Within PET-OMat-S (machine-learned potential), lithium calcium aluminum arsenide (LiCaAlAs2) (space group Pmmm) is found to have an atomic volume of 26.9 A^3/atom. Within SevenNet-l3i5 (machine-learned potential), W3SnC (space group Pm-3m) is found to have an atomic volume of 15.3 A^3/atom. Within DFT-PBE, scandium indium nitride (Sc3InN4) (space group Pm-3m) (-0.8% (001) biaxial strain) is found to have an atomic volume of 11.8 A^3/atom. Within GFN1-xTB (tight binding), As4 In6 N1 P1 (space group Pmm2) (+2.4% (001) biaxial strain) is found to have an atomic volume of 25.6 A^3/atom.